Computed values

formula	symmetry	method	remark	enthalpy of mixing ΔH_mix from the P63/mmc end members ZrMn2 and ZrAl2 [meV per atom]
Zr4MnAl7	Amm2	r2SCAN	doubtful: it includes the strain energy of another functional's geometry	-37.98